Simulation summary

Mo2 Ni1 (101) surface (I4/mcm), 7.4 Å thick film by DFT-r2SCAN => surface energy 2.84 J m⁻²
Cu3 La3 Ni1 (001) surface (C2/m), 14.5 Å thick film by DFT-HSE06 (remark: doubtful: it includes the strain energy of another functional's geometry) => surface energy 0.94 J m⁻²
Al2 Au8 Mg1 (110) surface (C2/m), 7.7 Å thick film by DFT-PBEsol => surface energy 1.23 J m⁻²
xenotime HoPO4 (110) surface, 9.8 Å thick film by DFT-r2SCAN (remark: doubtful: it includes the strain energy of another functional's geometry) => surface energy 0.01 J m⁻²
In3Ga2P5 (I-4m2), (100) surface, 8.0 Å film by DFT-PBEsol => surface energy 0.71 J m⁻²
Bi1 In1 Rh1 (110) surface (F-43m), 20.5 Å thick film by MACE-MPA-0 (machine-learned potential) => surface energy 0.58 J m⁻²
Cd1 Mg1 S2 (100) surface (P-4m2), 6.1 Å thick film by DFT-PBEsol => surface energy 0.56 J m⁻²
Cd2 Mg1 S3 (10-10) surface (P-3m1), 9.8 Å thick film by DFT-PBEsol => surface energy 0.98 J m⁻²
HfZrCoAs (P21/m), (001) surface, 14.0 Å film by DFT-r2SCAN => surface energy 1.85 J m⁻²
Cl4 Cs2 O2 Os1 (100) surface (I4/mmm), 3.6 Å thick film by DFT-PBEsol => surface energy 0.14 J m⁻²
Br6 Ca1 Cs1 In1 (11-20) surface (P312), 7.2 Å thick film by DFT-PBEsol => surface energy 0.13 J m⁻²
As2 Nb3 P2 Ta1 (010) surface (Cm), 6.8 Å thick film by DFT-PBEsol => surface energy 2.68 J m⁻²
Cr2 Pt8 V1 (001) surface (Immm), 5.8 Å thick film by DFT-r2SCAN => surface energy 2.01 J m⁻²
Se1 Zn1 (010) surface (Pmmn), 12.3 Å thick film by PET-OMAD-S (machine-learned potential) => surface energy 0.21 J m⁻²; vs expt.: Se1 Zn1 (F-43m): surface energy = 0.6 J/m² ((110) face, fracture energy, fracture experiments)
Ge2 Y3 (100) surface (P4/mbm), 3.8 Å thick film by GAM (remark: doubtful: it includes the strain energy of another functional's geometry) => surface energy 1.44 J m⁻²
C3 Mo1 Ti2 (001) surface (Pnma), 4.6 Å thick film by DFT (LDA) (remark: doubtful: it includes the strain energy of another functional's geometry) => surface energy 3.98 J m⁻²